Simulation summary

Calculations on Ga2PtY2(010) [C2/m, monoclinic] (6.4 Å thick film) with r²SCAN yield a surface energy σ of 1.6 J m⁻². With HISS, we obtain for CuRb2Cs3Sb2(11-20) [R-3m, rhombohedral] (12.5 Å thick film) (remark: doubtful: it includes the strain energy of another functional's geometry) a surface energy σ of 0.2 J m⁻². Calculations on the (10-11) surface plane of geikielite (TiMgO3) (4.2 Å thick film) with MACE-MPA-0 (machine-learned potential) yield a surface energy σ of 1.2 J m⁻². With r²SCAN, we obtain for the (10-10) surface of Y4PdAg2Ga [R-3m] (5.8 Å film) a surface energy σ of 1.2 J m⁻².